Calculations on Ba2Sr3Si4 [P21/c] with r²SCAN yield an elastic stiffness C11 of 60.2 GPa, an elastic stiffness C12 of 26.7 GPa, an elastic stiffness C13 of 24.5 GPa, an elastic stiffness C22 of 59.1 GPa, an elastic stiffness C23 of 23.4 GPa and an elastic stiffness C33 of 44.8 GPa.
Calculations on Tm₃NdS₆ [P2₁/m] with r²SCAN yield an elastic stiffness C46 of -0.6 GPa.
With r²SCAN, we obtain for HoMgSn [I4/mmm] an elastic stiffness C11 of 116 GPa, an elastic stiffness C12 of 53.2 GPa, an elastic stiffness C13 of 22.8 GPa, an elastic stiffness C33 of 138 GPa, an elastic stiffness C44 of 32.7 GPa and an elastic stiffness C66 of 71.2 GPa.
With r²SCAN, we obtain for Zn₃Au₂Cu₃ [Pmmm] an elastic stiffness C11 of 168 GPa, an elastic stiffness C12 of 124 GPa, an elastic stiffness C13 of 130 GPa, an elastic stiffness C22 of 167 GPa, an elastic stiffness C23 of 131 GPa and an elastic stiffness C33 of 165 GPa.
Calculations on Fe6Ni5Rh [Cmmm] with r²SCAN yield an elastic stiffness C11 of 233 GPa, an elastic stiffness C12 of 172 GPa, an elastic stiffness C13 of 168 GPa, an elastic stiffness C22 of 228 GPa, an elastic stiffness C23 of 167 GPa and an elastic stiffness C33 of 292 GPa.
With r²SCAN, we obtain for InIr₄Sc₅ [P4/mmm] an elastic stiffness C11 of 261 GPa, an elastic stiffness C12 of 67.4 GPa, an elastic stiffness C13 of 84.9 GPa, an elastic stiffness C33 of 184 GPa, an elastic stiffness C44 of 71.1 GPa and an elastic stiffness C66 of 67.5 GPa.
Calculations on C₃H₁₀N₁₀O [P-1] with r2SCAN+rVV10 yield an elastic stiffness C24 of 2.2 GPa, an elastic stiffness C25 of -5.4 GPa, an elastic stiffness C26 of 2.4 GPa, an elastic stiffness C34 of -0.7 GPa, an elastic stiffness C35 of -12.2 GPa and an elastic stiffness C36 of 1.6 GPa.
With r2SCAN+U, we obtain for V₄O₁₃P₂ [P1] an elastic stiffness C45 of 9.7 GPa, an elastic stiffness C46 of 8.3 GPa and an elastic stiffness C56 of -3.1 GPa.